Calculated properties

Task: estimate the r2SCAN meta-GGA result for cubic Mn2TaGa (space group Fm-3m, No. 225).
Answer: position of the reflectivity dip 520 nm and R_min at the reflectivity dip 45 %

Q: What does r2SCAN meta-GGA give for orthorhombic La2PtCuZn4 (space group Amm2, No. 38)?
A: The position of the reflectivity dip is 740 nm and the R_min at the reflectivity dip is 54 %.

Task: estimate the r2SCAN meta-GGA result for hexagonal FePt2 (space group P-62m, No. 189).
Answer: position of the reflectivity dip 500 nm and R_min at the reflectivity dip 53 %

Task: estimate the r2SCAN meta-GGA result for Ti6Au2ON (space group Fm-3m).
Answer: position of the reflectivity dip 420 nm and R_min at the reflectivity dip 36 %

Task: estimate the r2SCAN meta-GGA result for tetragonal MgNi4Zn8 (space group I4/mmm, No. 139).
Answer: position of the reflectivity dip 460 nm and R_min at the reflectivity dip 49 %

Q: What does r2SCAN meta-GGA give for LaPd2Sn (space group P63/mmc)?
A: The position of the reflectivity dip is 520 nm and the R_min at the reflectivity dip is 33 %.

Q: What does r2SCAN+rVV10 give for hexagonal Ca3AuSn3Bi2 (space group P-62m, No. 189)?
A: The position of the reflectivity dip is 640 nm and the R_min at the reflectivity dip is 47 %.

Q: What does r2SCAN meta-GGA give for trigonal SrBiPtO6 (space group P312, No. 149)?
A: The position of the reflectivity dip is 420 nm and the R_min at the reflectivity dip is 13 %.

Task: estimate the r2SCAN meta-GGA result for hexagonal Y3RuIn3Sn2 (space group P-62m, No. 189).
Answer: position of the reflectivity dip 570 nm and R_min at the reflectivity dip 46 %

Q: What does r2SCAN meta-GGA give for hexagonal Ca3CuIn3Ge2 (space group P-62m, No. 189)?
A: The position of the reflectivity dip is 700 nm and the R_min at the reflectivity dip is 52 %.

Q: What does r2SCAN meta-GGA give for tetragonal Ba2Pd3CuSb4 (space group P-4m2, No. 115)?
A: The position of the reflectivity dip is 510 nm and the R_min at the reflectivity dip is 26 %.

Q: What does r2SCAN meta-GGA give for tetragonal Ba2PdPt4Ga3 (space group P-4m2, No. 115)?
A: The position of the reflectivity dip is 490 nm and the R_min at the reflectivity dip is 45 %.